Calculated properties

Nb self-diffusion along the Σ5 (310)[001] symmetric tilt grain boundary in bcc Nb was studied in r²SCAN (remark: this method missed its lab check), where its niobium vacancy migration barrier in the [001] direction equals 0.14 eV, its niobium vacancy migration barrier in the [1-30] direction equals 0.14 eV and its Nb SIA migration energy along [001] equals 0.02 eV.